Calculated properties

At the LDA level, a neutral Ti-on-Hf antisite (site 1 of 3) in Hf5Ti2C7 (space group P-1) (42-atom cell, from the pure elements) (remark: doubtful: it includes the strain energy of another functional's geometry) shows a formation energy of 0.7 eV.
At the WC level, the point defect Si_Co^0 (5-fold site) in Zr2Co3Si5 (space group #15) (40-atom cell, from the pure elements) (remark: doubtful: it includes the strain energy of another functional's geometry) shows a formation energy of 2.9 eV.
According to PBEsol, the point defect Pt_Cu^0 in YPt2Cu2 (space group #139) (25-atom cell, from the pure elements) has a formation energy of -0.2 eV.
At the vdW-DF level, the point defect Au_Sc^0 in BaScAuSe3 (space group #11) (24-atom cell, from the pure elements) (remark: doubtful: it includes the strain energy of another functional's geometry) shows a formation energy of 6.3 eV.
At the HSE06 level, the point defect Vac_Au^0 in AuAl7 (space group #225) (64-atom cell, Au-rich) (remark: doubtful: it includes the strain energy of another functional's geometry) shows a formation energy of 1.4 eV.
According to PBEsol, the point defect Sn_Cu^0 in PdCuSn (space group #139) (30-atom cell, from the pure elements) has a formation energy of 0.1 eV.
At the PBEsol level, a neutral Te vacancy (site 6 of 6) in CdHgZnTe3 (space group P3m1) (36-atom cell, from the pure elements) shows a formation energy of 2.2 eV.
At the r2SCAN level, the point defect Mg_Ni^0 in MgRuNiAl (space group #216) (32-atom cell, from the pure elements) shows a formation energy of 1.0 eV.
According to PBEsol, the point defect Vac_Fe^0 (next to 3 Fe, 1 Mn and 8 Ni) in MnFe3Ni4 (space group #10) (32-atom cell, from the pure elements) (remark: doubtful) has a formation energy of 1.6 eV.
According to PBEsol, the point defect Y_Cr^0 in YMnCrSi2 (space group #119) (25-atom cell, from the pure elements) has a formation energy of 1.7 eV.
According to PBEsol, the point defect Ti_Si^0 (next to 2 Si, 4 Ta and 2 V) in TiTa2VSi8 (space group #5) (36-atom cell, from the pure elements) has a formation energy of 0.0 eV.
According to LDA, a neutral Sn vacancy in CsSnSb (space group C2/m) (36-atom cell, from the pure elements) (remark: doubtful: it includes the strain energy of another functional's geometry) has a formation energy of 0.9 eV.
At the HSE06 level, the point defect Ga_Pt^0 (4-fold site) in Sr2IrPt3Ga4 (space group #115) (30-atom cell, from the pure elements) (remark: doubtful: it includes the strain energy of another functional's geometry) shows a formation energy of 2.0 eV.
According to r2SCAN+rVV10, the point defect Sn_Ni^0 (next to 6 Sn and 3 Y) in YNiSn (space group #157) (27-atom cell, from the pure elements) has a formation energy of 2.3 eV.
According to r2SCAN, the point defect B_i^0 in hexagonal hafnium diboride (24-atom cell, Hf-rich) has a formation energy of 8.7 eV.
At the LDA level, a neutral S-on-As antisite in a sheet of MnAsS4 (36-atom cell, from the pure elements) (remark: doubtful: it includes the strain energy of another functional's geometry) shows a formation energy of 0.8 eV.
According to MACE-MPA-0 (machine-learned potential), the point defect Li_i^0 in rock-salt lead sulfide (32-atom cell, Pb-rich) has a formation energy of -0.7 eV.
At the PET-OMat-S (machine-learned potential) level, the point defect Ga_Hf^0 in Hf2Mn3Ga (space group #166) (24-atom cell, from the pure elements) shows a formation energy of 0.8 eV.
At the r2SCAN level, the point defect Vac_O^0 in hafnium germanate (space group #125) (48-atom cell, from the pure elements) shows a formation energy of 4.5 eV.
According to PBEsol, the point defect P_In^0 in ordered In0.25Ga0.75P (space group #115) (32-atom cell, from the pure elements) has a formation energy of 2.1 eV.
According to r2SCAN+D3(BJ)-ATM, the point defect Vac_Lu^0 in double perovskite Sr2LuNbO6 (40-atom cell, from the pure elements) has a formation energy of 14.3 eV.
According to MACE-MPA-0 (machine-learned potential), a neutral O interstitial in Ti3S5Te (space group P3m1) (36-atom cell, from the pure elements) (remark: doubtful: it includes the strain energy of another functional's geometry) has a formation energy of -0.7 eV.
At the HSE06 level, the point defect Mg_i^0 in MgY2Sc (space group #99) (32-atom cell, from the pure elements) (remark: doubtful: it includes the strain energy of another functional's geometry) shows a formation energy of 1.7 eV.
At the PBEsol level, the point defect Ir_W^0 in W6IrCo (space group #200) (32-atom cell, from the pure elements) shows a formation energy of -0.3 eV.